Simulation summary

We ran PBEsol ΔSCF on r2SCAN+rVV10 geometries on a C atom (in CO; bonded to O, and to Ti of the surface) of the adsorbed product of the step CoCp(CO)2 → Co(C5H5)(CO)* + CO* on bare TiN(100) surface (coverage 0.86 per nm²) (remark: not checked against measurements; the product may have lower forms) and found that its core-level C 1s binding-energy shift (relative to C bonded to O and Co in gaseous CoCp(CO)2, after adding the adsorbate-free surface's work function) is -3.99 eV.

When a C atom (in CH2; bonded to 2 H, and to C and Si of the surface) of reacted CH2 (turned into C2H5 (with CH3 from the slab, on Si)) on silylated SiO2 (α-cristobalite, (101) face) with 2.4 –OSi(CH₃)₃ and 2.4 residual OH per nm² (coverage 0.61 per nm²) is calculated with HSE06 ΔSCF on r2SCAN+rVV10 geometries (remark: not checked against measurements; one of several forms of this termination; other products may be lower), the core-level C 1s binding-energy shift (relative to C bonded to 4 H in gaseous CH4) is -2.00 eV.

We ran HSE06 ΔSCF on r2SCAN+rVV10 geometries on a C atom (in a molecule with no bond to the surface; bonded to 3 H and C; one of 12 alike) of intact adsorbed Hf(OtBu)4 on hydroxylated α-Al2O3 (0001) facet with bridge-bonded OH at a surface concentration of 15.3/nm² (coverage 0.73 per nm²) (remark: not checked against measurements) and found that its core-level C 1s binding-energy shift (relative to C bonded to 3 H and C in gaseous Hf(OtBu)4) is -0.81 eV.

We ran RPBE ΔSCF on r2SCAN+rVV10 geometries on a C atom (bonded to 2 H, N and C; one of 4 alike) of intact adsorbed SiH2(NEt2)2 on clean (110) surface of molybdenum (coverage 0.65 per nm²) (remark: not checked against measurements; at best metastable, as a reacted form is lower) and found that its core-level C 1s binding-energy shift (relative to C bonded to 2 H, N and C in gaseous SiH2(NEt2)2, after adding the adsorbate-free surface's work function) is -0.90 eV.